DFT results

Crystal & Symmetry & Method & Calculated band gap [eV] \\
\hline
CdSnBr6 & R-3 & HSE06 & 2.0 \\
SiB2O5 & P212121 & HSE06 & 8.4 \\
cubic CaSO$_4$ & P2$_1$3 & r2SCAN & 6.3 \\
trigonal ordered Ba$_{0.5}$Ca$_{0.5}$S & P$\bar{3}$m1 & r2SCAN & 1.8 \\
rhombohedral CaY$_3$H$_6$ & R$\bar{3}$m & r2SCANh & 0.0 \\
ThSi & Cmcm & r2SCAN & 0.0 \\
tetragonal Ti$_3$W$_5$Co$_2$ & P4/mmm & r2SCAN & 0.0 \\
hexagonal NiWN$_2$ & P6$_3$/mmc & HSE06 & 0.2 \\